Simulation summary

With SOGGA, we obtain for Ir₂FeCd [Fm3̄m] an electronic density of states near the Fermi level (within about 0.2 eV) of 0.478 states/eV per atom, an average Fermi velocity of 4.505 10⁵ m/s, a spin polarisation near the Fermi level of 64.44 % and a maximum spin magnetic moment on a single atom of 3.169 Bohr magnetons.

Calculations on Pb₂IrLiO₆ [R3] with HISS yield a volume per atom of 11.9 Å^3/atom.

With SevenNet-0 (machine-learned potential), we obtain for Ti3Ir2NiIn2Si [Amm2] (Pm order with 30% unlike pairs) a volume per atom of 16.0 Å^3/atom.

Calculations on beta-Pt₃Nb (under 15 GPa) with HSE03 yield a calculated Eg of 0.00 eV.

With PET-OMat-S (machine-learned potential), we obtain for Zn₇W [I4/mmm] a K0 of 114 GPa.

Calculations on NiPdCoFe [P2/m] ((001) biaxial strain, ε = +0.5%) with GGA-PBEsol yield a volume per atom of 12.0 Å^3/atom.

With DFT-LDA, we obtain for TiZrHfTe₆ [Cm] (remark: doubtful: it includes the strain energy of another functional's geometry) a heat of formation of -0.79 eV/atom.

Calculations on SnK₂I₆ [P2₁/c] with GGA-PBEsol yield a volume per atom of 40.0 Å^3/atom.

With PET-OMat-S (machine-learned potential), we obtain for Mo2Ti3Hf2N7 [R3m] a lowest zone-center optical phonon frequency (negative if imaginary) of 68.32 cm-1.

Calculations on ZnMo₂O₄ [Fd3̄m] (under uniaxial strain of -1.5% in the [110] direction) with GGA-PBEsol yield a volume per atom of 10.8 Å^3/atom.

Calculations on ordered Sn₀.₂Ge₀.₈S₀.₄Te₀.₆ [Cm] with SevenNet-l3i5 (machine-learned potential) yield a lowest zone-center optical phonon frequency (negative if imaginary) of 36.80 cm-1.

Calculations on GaAlP2 [R3m] (on the lattice of GaAlAs2) with optB88-vdW yield a directionally averaged hole effective mass (harmonic mean) of 0.218 m_e.